| formula | symmetry | case | method | calculated minimum direct band gap [eV] |
|---|---|---|---|---|
| Mg4ZnSe5 | I-4m2, tetragonal | (100) surface, film thickness 8.3 Å | BLYP | 2.709 |